[r²SCAN+rVV10] Fm3̄m Al(100) covered by Pbam PbZrO₃(001) (distorted by relaxation) (remark: carriers leaked into the film; this method missed its lab check): electronic permittivity of the film along the normal = 5.77
[r²SCAN+rVV10] Fm3̄m Pd(100) covered by Pnma LaLuO₃(100) (remark: this method missed its lab check): electronic permittivity of the film along the normal = 4.44
[r²SCAN+rVV10] P63/m Si3N4(0001) on Fm-3m Ni(111) (remark: this method missed its lab check): electronic permittivity of the film along the normal = 4.11
[r²SCAN+rVV10] Fm3̄m TaC(100) covered by P4₂/nmc ZrO₂(001) (remark: this method missed its lab check): electronic permittivity of the film along the normal = 4.75
[r²SCAN+rVV10] P4/mmm TiAl(101) covered by Cm ScAl₃N₄(010) (remark: this method missed its lab check): electronic permittivity of the film along the normal = 4.81
[r²SCAN+rVV10] 1L-WS₂ covered by Cm ScAl₃N₄(010) (remark: this method missed its lab check): electronic permittivity of the film along the normal = 4.80
[r²SCAN+rVV10] 1L-MoSe₂ covered by P4/nmm LaOF(100) (remark: this method missed its lab check): electronic permittivity of the film along the normal = 3.55
[r²SCAN+rVV10] 1L-WSe₂ covered by P6₃/mmc BN(0001) (remark: this method missed its lab check): electronic permittivity of the film along the normal = 2.74
[r²SCAN+rVV10] P6̄m2 WN(101̄0) covered by Fm3̄m MgO(100) (remark: this method missed its lab check): electronic permittivity of the film along the normal = 3.02
[r²SCAN+rVV10] Fm3̄m TaC(100) covered by P6₃/mmc BN(0001) (remark: this method missed its lab check): electronic permittivity of the film along the normal = 2.74
[r²SCAN+rVV10] Fm3̄m TaN(100) covered by I4̄2d SiO₂(001) (distorted by relaxation) (remark: this method missed its lab check): electronic permittivity of the film along the normal = 2.25
[r²SCAN+rVV10] 1L-MoS₂ covered by I4₁/amd TiO₂(112) (remark: this method missed its lab check): electronic permittivity of the film along the normal = 5.97
[r²SCAN+rVV10] Fm3̄m Pd(111) covered by P4₂/mnm TiO₂(101) (remark: carriers leaked into the film; this method missed its lab check): electronic permittivity of the film along the normal = 7.48
[r²SCAN+rVV10] Fm3̄m Ni(100) covered by Pmc2₁ AlGaN₂(010) (remark: this method missed its lab check): electronic permittivity of the film along the normal = 4.76
[r²SCAN+rVV10] I41/amd HfSiO4(101) on Im-3m Nb(110) (remark: this method missed its lab check): electronic permittivity of the film along the normal = 3.77
[r²SCAN+rVV10] I4/mmm WSi₂(101) covered by P4/nmm LaOBr(001) (remark: this method missed its lab check): electronic permittivity of the film along the normal = 4.27
[r²SCAN+rVV10] Fm3̄m Al(100) covered by Pnma CaZrO₃(010) (remark: carriers leaked into the film; this method missed its lab check): electronic permittivity of the film along the normal = 4.23
[r²SCAN+rVV10] Fm3̄m Ag(110) covered by P4₂/nmc ZrO₂(100) (distorted by relaxation) (remark: this method missed its lab check): electronic permittivity of the film along the normal = 5.26
[r²SCAN+rVV10] Fm3̄m NbN(100) covered by I4₁/amd HfSiO₄(110) (remark: this method missed its lab check): electronic permittivity of the film along the normal = 3.67
[r²SCAN+rVV10] P-3m1 Ca(OH)2(0001) on Im-3m Mo(110) (remark: carriers leaked into the film; this method missed its lab check): electronic permittivity of the film along the normal = 2.49
[r²SCAN+rVV10] Fd-3m MgAl2O4(110) on P42/mnm IrO2(100) (remark: this method missed its lab check): electronic permittivity of the film along the normal = 2.94
[r²SCAN+rVV10] Im3̄m Mo(110) covered by I4₁/amd HfSiO₄(101) (remark: this method missed its lab check): electronic permittivity of the film along the normal = 3.77
[r²SCAN+rVV10] Pnma LaLuO3(111) on I41/amd Mo2N(101), which rearranged (remark: this method missed its lab check): electronic permittivity of the film along the normal = 4.44
[r²SCAN+rVV10] Fm3̄m Pd(110) covered by Ia3̄ La₂O₃(110) (remark: this method missed its lab check): electronic permittivity of the film along the normal = 4.03
[r²SCAN+rVV10] I41/amd TiO2(101) on P42/mnm RuO2(100) (remark: this method missed its lab check): electronic permittivity of the film along the normal = 5.90
[r²SCAN+rVV10] P21/c La2SiO5(010) on Im-3m W(100) (remark: this method missed its lab check): electronic permittivity of the film along the normal = 3.66
[r²SCAN+rVV10] I4/mmm WSi₂(001) covered by P3̄m1 Mg(OH)₂(0001) (remark: this method missed its lab check): electronic permittivity of the film along the normal = 2.55
[r²SCAN+rVV10] Pm-3m LaAlO3(110) on Im-3m Ta(110) (remark: this method missed its lab check): electronic permittivity of the film along the normal = 4.51
[r²SCAN+rVV10] Pm3̄m RuAl(111) covered by R3̄m YOF(0001) (remark: this method missed its lab check): electronic permittivity of the film along the normal = 3.11
[r²SCAN+rVV10] Fm3̄m Cu(111) covered by Pm3̄m LaAlO₃(110) (distorted by relaxation) (remark: this method missed its lab check): electronic permittivity of the film along the normal = 4.47
[r²SCAN+rVV10] P4₂/mnm RuO₂(101) covered by P6₃mc BeO(101̄0) (remark: this method missed its lab check): electronic permittivity of the film along the normal = 2.95
[r²SCAN+rVV10] P3121 GeO2(10-10) on Im-3m Ta(110) (remark: this method missed its lab check): electronic permittivity of the film along the normal = 3.04